Calculated properties

## Ca6Ge2N (space group Fm-3m)
r²SCAN results
first-neighbor distance r(Ca–N): 2.32 Å
first-neighbor distance r(Ca–Ge): 3.41 Å

## NiFeIrO6 (space group P-31c)
r2SCAN+U results
electric field gradient Vzz at Ir: 11.3 ×10²¹ V/m²
EFG asymmetry (Ir): 0.00
magnitude of e²qQ/h at the Ir site: 223 MHz
highest Ir NQR frequency: 112 MHz

## Ca3Al2Ge2 (space group Immm), electron carriers
r2SCAN + SOC results
remark: The undoped crystal's own electrons and holes change the coefficient by 10 μV/K or more up to 10²¹ per cm³ at 300 K, up to 10²¹ at 600 K and up to 10²¹ at 900 K, and the second set's often at heavier doping and lower temperature too. Those values, of which some even have their sign reversed, hang on the overlap, and on giving electrons and holes the same relaxation time. r2SCAN can close a real gap. HSE06 gives these bands no gap
Seebeck coefficient α for a doping density of 1e+21/cm³ at room temperature: 1 μV/K

## CuP10 (space group P-1), electron carriers
r2SCAN + SOC results
remark: The undoped crystal's own electrons and holes change the coefficient by 10 μV/K or more up to 10¹⁸ per cm³ at 900 K, and the second set's often at heavier doping and lower temperature too. Those values hang on the gap, and on giving electrons and holes the same relaxation time. r2SCAN usually makes a gap too narrow. HSE06 gives these bands a gap of 1.67 eV
Seebeck coefficient α for a doping density of 1e+21/cm³ at 600 K: -75 μV/K

## PbSe2O5 (space group P21/c)
r²SCAN results
Pb rms displacement from equilibrium along a, ⟨u_a²⟩^(1/2), at 298 K: 0.132 Å
u_rms(Pb) along b at 298 K: 0.128 Å
298 K rms displacement ⟨u_c²⟩^(1/2) of lead atoms: 0.120 Å
Se rms displacement from equilibrium along a, ⟨u_a²⟩^(1/2), at 298 K: 0.107 Å
u_rms(Se) along b at 298 K: 0.112 Å
298 K rms displacement ⟨u_c²⟩^(1/2) of selenium atoms: 0.112 Å

## Ca8AsP3I4 (space group R-3m), manganese atom occupying a calcium lattice site, site 18h at 0.16 0.84 0.6, in the growth that favours it most
r2SCAN+rVV10 with HSE06 band edges results
defect formation enthalpy with the Fermi energy at midgap: 0.78 eV

## WMoMn2P4 (space group P-6m2)
r2SCAN + SOC results
Mn orbital moment for magnetization along the c axis: 0.066 Bohr magnetons
Mn orbital moment for magnetization along the a axis: 0.032 Bohr magnetons

## In5Al (space group P4/mmm)
r²SCAN results
E_hull: 89 meV per atom

## Mn2PtSb6 (space group P-31m)
r2SCAN + SOC results
Mn orbital moment for magnetization along the c axis: 0.025 Bohr magnetons
Sb orbital moment for magnetization along the c axis: 0.003 Bohr magnetons
Mn orbital magnetic moment (spin quantization axis along [1 −1 0]): 0.032 Bohr magnetons
Sb orbital magnetic moment (spin quantization axis along [1 −1 0]): 0.002 Bohr magnetons

## hexagonal elpasolite Cs2NaAlF6, hole transport
HSE06 + SOC results
remark: The holes are so heavy that they may hop rather than move in bands, which the calculation assumes
Seebeck coefficient α for a doping density of 1e+18/cm³ at room temperature: 782 μV/K
Seebeck coefficient α for a doping density of 1e+19/cm³ at room temperature: 584 μV/K
Seebeck coefficient α for a doping density of 1e+20/cm³ at room temperature: 385 μV/K
Seebeck coefficient α for a doping density of 1e+21/cm³ at room temperature: 185 μV/K

## NbCo4Ga (space group F-43m)
r²SCAN results
magnon stiffness constant D: 285 meV Å²
exchange stiffness A: 9.2 pJ/m

## Co4Ni5 (space group I4/mmm)
r2SCAN + SOC results
MAE/V: 0.14 MJ/m³
magnetic anisotropy energy (MAE): 0.0093 meV per magnetic atom
μ₀H_a: 0.26 T
magnetic hardness parameter √(K/(μ₀M_s²)): 0.31
theoretical (BH)_max: 225 kJ/m³